First-principles data

Cu2 Li1 Na1 Se2 [Immm], -1% biaxial strain in the (001) plane by PET-OMat-S+D3(BJ) (machine-learned potential) => energy relative to the unstrained cell 0.519 meV/atom, mean in-plane stress, positive in tension -0.351 GPa
Mo1 S2 Te2 W1, freestanding sheet, +4% biaxial strain in its plane by PET-OMat-S (machine-learned potential) => energy relative to the unstrained cell 34.90 meV/atom, mean in-plane stress, positive in tension 3.793 N/m
Ag1 F2 H1 Li2 [P-3m1], -2.25% biaxial strain in the (0001) plane by SevenNet-l3i5 (machine-learned potential) => energy relative to the unstrained cell 4.235 meV/atom, mean in-plane stress, positive in tension -2.977 GPa
Al3 Ga1 In1 N5 [R3m], -1% biaxial strain in the (0001) plane by MACE-MPA-0 (machine-learned potential) => energy relative to the unstrained cell 2.903 meV/atom, mean in-plane stress, positive in tension -3.991 GPa
N4 Nb1 Ti3 [I4/mmm], +0.5% biaxial strain in the (110) plane by GFN1-xTB (tight binding) => energy relative to the unstrained cell 0.603 meV/atom, mean in-plane stress, positive in tension 1.984 GPa
ScCdInO4 [R3m], -2% biaxial strain in the (11-20) plane by PET-OMAD-S (machine-learned potential) => energy relative to the unstrained cell 5.481 meV/atom, mean in-plane stress, positive in tension -3.150 GPa
Lu1 Ni5 [P6/mmm], +1.12% shear strain between [0001] and [11-20] by SevenNet-l3i5 (machine-learned potential) => energy relative to the unstrained cell 0.333 meV/atom, shear stress 0.720 GPa
2H-AlN, +1.12% shear strain between [1-100] and [0001] by PBEsol => energy relative to the unstrained cell 0.455 meV/atom, shear stress 1.250 GPa
Cd4SeTe3 [P3m1], +2% biaxial strain in the (0001) plane, other dimensions held by r2SCAN (remark: doubtful) => energy relative to the unstrained cell 6.834 meV/atom
Mo1 N4 W2 Zr1 [P2/m], -2% biaxial strain in the (001) plane by PET-OMAD-S (machine-learned potential) => energy relative to the unstrained cell 16.13 meV/atom, mean in-plane stress, positive in tension -13.15 GPa
InAlP2 [P-4m2], +1% uniaxial strain along [001], other dimensions held by revPBE+D3(BJ) => energy relative to the unstrained cell 0.725 meV/atom, uniaxial stress, positive in tension 1.113 GPa
BaPbZr2O6 [Pmm2], -0.8% uniaxial strain along [001] by PBEsol => energy relative to the unstrained cell 0.585 meV/atom, uniaxial stress, positive in tension -1.591 GPa
RhPt [R-3m], -1.6% biaxial strain in the (0001) plane by PBEsol (remark: doubtful) => energy relative to the unstrained cell 12.77 meV/atom
B2 In1 N3, freestanding sheet, +3% uniaxial strain in its plane, at right angles to a shortest lattice vector, other dimensions held by PET-OMAD-S (machine-learned potential) => energy relative to the unstrained cell 18.80 meV/atom, uniaxial stress, positive in tension 5.641 N/m
Ge1 Si3 [R3m], -3% biaxial strain in the (0001) plane by Tersoff (force field) => energy relative to the unstrained cell 25.09 meV/atom, mean in-plane stress, positive in tension -6.696 GPa
Co3 Ni1 Si4 [R3], -3% uniaxial strain along [1-100] by MACE-MPA-0 (machine-learned potential) => energy relative to the unstrained cell 9.493 meV/atom, uniaxial stress, positive in tension -9.407 GPa
monoclinic HfO2 [P21/c], -4.5% biaxial strain in the (010) plane, other dimensions held by PBE (remark: doubtful) => energy relative to the unstrained cell 57.65 meV/atom
Cu12 Sb1 Sn3 [Pmm2], +0.75% biaxial strain in the (001) plane by PET-OMat-S (machine-learned potential) => energy relative to the unstrained cell 0.540 meV/atom, mean in-plane stress, positive in tension 0.774 GPa
Al1 Lu1 O3 [R3c], +1.6% biaxial strain in the (0001) plane, other dimensions held by PET-MAD-S 1.6 (machine-learned potential) => energy relative to the unstrained cell 8.482 meV/atom, mean in-plane stress, positive in tension 8.210 GPa
Ga3B2As4Sb [R3m], +1% biaxial strain in the (0001) plane by PET-OMAD-S (machine-learned potential) => energy relative to the unstrained cell 1.641 meV/atom, mean in-plane stress, positive in tension 1.339 GPa
S1 Zn1 [P3m1], -2.4% biaxial strain in the (0001) plane by Stillinger-Weber (force field) => energy relative to the unstrained cell 10.07 meV/atom, mean in-plane stress, positive in tension -4.049 GPa
TaNb4N5 [P-6m2], +2% uniaxial strain along [11-20], other dimensions held by r2SCAN => energy relative to the unstrained cell 7.806 meV/atom, uniaxial stress, positive in tension 11.48 GPa
In1 Nb2 O8 Sc1 [P2], +3% shear strain between [001] and [010] by MACE-MPA-0 (machine-learned potential) => energy relative to the unstrained cell 2.086 meV/atom, shear stress 1.796 GPa
Sn3SiSe8 [P-3m1], -0.75% biaxial strain in the (0001) plane by PBE+D3(BJ) => energy relative to the unstrained cell 1.187 meV/atom, mean in-plane stress, positive in tension -0.991 GPa